Within GGA-PBEsol, ordered BaZr₀.₅Ti₀.₅O₃ [Fm-3m] (biaxial ε∥ = +0.8%, (110) plane) is found to have an energy difference ΔE with respect to the unstrained lattice of 1.612 meV atom⁻¹ and an average in-plane normal stress (+ tensile, − compressive) of 2.656 GPa. Within MACE-MPA-0 (machine-learned potential), CaCdPb [P-62m] (+2% uniaxial strain along [1-100]) is found to have an energy difference ΔE with respect to the unstrained lattice of 1.138 meV atom⁻¹ and a uniaxial tensile stress (negative in compression) of 0.637 GPa. Within SevenNet-l3i5 (machine-learned potential), δ3-molybdenum mononitride (-3.6% equibiaxial strain in (0001), other strain components zero) is found to have an energy difference ΔE with respect to the unstrained lattice of 59.97 meV atom⁻¹ and an average in-plane normal stress (+ tensile, − compressive) of -28.93 GPa. ordered W₀.₅Mo₀.₅SSe [Pm] (biaxial ε∥ = +1.5%, (001) plane) was studied in MACE-MPA-0+D3(BJ) (machine-learned potential), where its energy difference ΔE with respect to the unstrained lattice equals 6.625 meV atom⁻¹ and its average in-plane normal stress (+ tensile, − compressive) equals 3.613 GPa. Within GGA-PBEsol, ordered Ge₀.₂₅Si₀.₇₅O₂ [Cmmm] (biaxial ε∥ = +1.5%, (001) plane) (remark: doubtful) is found to have an energy difference ΔE with respect to the unstrained lattice of 4.707 meV atom⁻¹. SnGeO₃ [C2/m] (+1.5% equibiaxial strain in (001), other strain components zero) was studied in PET-OMat-S+D3(BJ) (machine-learned potential), where its energy difference ΔE with respect to the unstrained lattice equals 4.007 meV atom⁻¹ and its average in-plane normal stress (+ tensile, − compressive) equals 3.118 GPa. zinc telluride [P6₃mc] (biaxial ε∥ = +2%, (0001) plane) was studied in GGA-PBEsol, where its energy difference ΔE with respect to the unstrained lattice equals 7.251 meV atom⁻¹ and its average in-plane normal stress (+ tensile, − compressive) equals 2.046 GPa. CuAu-ordered GaAs₀.₅Sb₀.₅ (uniaxial strain ∥ [001]: +1%, transverse dimensions constant) was studied in PW91, where its energy difference ΔE with respect to the unstrained lattice equals 0.734 meV atom⁻¹ and its uniaxial tensile stress (negative in compression) equals 0.851 GPa. Within GGA-PBE, AgCuHgI4 [P222] (-2% biaxial strain in the (001) plane) is found to have an energy difference ΔE with respect to the unstrained lattice of 2.368 meV atom⁻¹ and an average in-plane normal stress (+ tensile, − compressive) of -0.483 GPa. Within DFT-LDA, luzonite-type In₀.₂₅Ga₀.₇₅As (biaxial ε∥ = -1.2%, (001) plane) (remark: doubtful: it includes the strain energy of another functional's geometry) is found to have an energy difference ΔE with respect to the unstrained lattice of 0.635 meV atom⁻¹. BeIBr [Ima2] (biaxial ε∥ = -3.6%, (001) plane) was studied in PBE+D3(BJ), where its energy difference ΔE with respect to the unstrained lattice equals 6.416 meV atom⁻¹ and its average in-plane normal stress (+ tensile, − compressive) equals -0.994 GPa. Within PET-OMat-S (machine-learned potential), Mn₂PtNi₅ [P4/mmm] (uniaxial strain ∥ [100]: -3%, transverse dimensions constant) is found to have an energy difference ΔE with respect to the unstrained lattice of 8.437 meV atom⁻¹ and a uniaxial tensile stress (negative in compression) of -7.582 GPa. MgLa₂O₄ [I4/mmm] (biaxial ε∥ = +0.8%, (001) plane) was studied in PET-OMat-S+D3(BJ) (machine-learned potential), where its energy difference ΔE with respect to the unstrained lattice equals 1.243 meV atom⁻¹ and its average in-plane normal stress (+ tensile, − compressive) equals 1.811 GPa. KNaMg2As2 [P4mm] (+3% biaxial strain in the (100) plane, other dimensions held) was studied in PET-OMAD-S (machine-learned potential), where its energy difference ΔE with respect to the unstrained lattice equals 9.343 meV atom⁻¹ and its average in-plane normal stress (+ tensile, − compressive) equals 1.822 GPa. Within PET-MAD-S 1.6 (machine-learned potential), Ga6PAs2Sb3 [Pm] (+1.5% uniaxial strain along [001], other dimensions held) is found to have an energy difference ΔE with respect to the unstrained lattice of 2.019 meV atom⁻¹ and a uniaxial tensile stress (negative in compression) of 1.680 GPa. Sc₂GaAl₃N₆ [Cm] (+2% equibiaxial strain in (100), other strain components zero) was studied in PET-OMAD-S+D3(BJ) (machine-learned potential), where its energy difference ΔE with respect to the unstrained lattice equals 12.84 meV atom⁻¹ and its average in-plane normal stress (+ tensile, − compressive) equals 10.64 GPa. Within PET-MAD-S 1.6+D3(BJ) (machine-learned potential), ordered Ba₀.₂₅Sr₀.₇₅F₂ [R-3m] (+1% equibiaxial strain in (0001), other strain components zero) is found to have an energy difference ΔE with respect to the unstrained lattice of 1.658 meV atom⁻¹ and an average in-plane normal stress (+ tensile, − compressive) of 1.543 GPa. magnesite (magnesium carbonate) [R-3c] (biaxial ε∥ = +3%, (0001) plane) was studied in GGA-PBE, where its energy difference ΔE with respect to the unstrained lattice equals 13.15 meV atom⁻¹ and its average in-plane normal stress (+ tensile, − compressive) equals 7.350 GPa. Within GGA-PBE, ordered In₀.₅Al₀.₅N [P3m1] (biaxial ε∥ = -1%, (0001) plane) is found to have an energy difference ΔE with respect to the unstrained lattice of 2.625 meV atom⁻¹ and an average in-plane normal stress (+ tensile, − compressive) of -3.146 GPa. Within PET-OMat-S (machine-learned potential), HfMn₆Sn₆ [P6/mmm] (uniaxial strain ∥ [0001]: +1.5%, transverse dimensions constant) is found to have an energy difference ΔE with respect to the unstrained lattice of 2.361 meV atom⁻¹ and a uniaxial tensile stress (negative in compression) of 2.789 GPa. Within GGA-PBE, InGaTe2 [I222] (-3% biaxial strain in the (001) plane) is found to have an energy difference ΔE with respect to the unstrained lattice of 8.706 meV atom⁻¹ and an average in-plane normal stress (+ tensile, − compressive) of -1.541 GPa. Within SevenNet-l3i5+D3(BJ) (machine-learned potential), ZrTi3O8 [P2/m] (-3% biaxial strain in the (010) plane) is found to have an energy difference ΔE with respect to the unstrained lattice of 21.37 meV atom⁻¹ and an average in-plane normal stress (+ tensile, − compressive) of -10.44 GPa. Within GGA-PBEsol, SiCO₄ [P2₁] (biaxial ε∥ = +1.2%, (001) plane) is found to have an energy difference ΔE with respect to the unstrained lattice of 0.908 meV atom⁻¹ and an average in-plane normal stress (+ tensile, − compressive) of 1.690 GPa. stishovite (silicon(IV) oxide) [P4₂/mnm] (+6.75% [001]/[110] shear strain) was studied in BKS (force field), where its energy difference ΔE with respect to the unstrained lattice equals 29.95 meV atom⁻¹ and its σ_shear equals 18.64 GPa.